DFT results

Q: What does PBEsol give for Rb4IF3 (Pm-3m)?
A: The formation energy per atom is -2.15 eV per atom.

Q: What does GLLB-SC give for wurtzite ZnS (P63mc)?
A: The calculated band gap Eg is 3.84 eV.
Measurements on it find a band gap of 3.91 eV (2H, 2 K, gap at Gamma).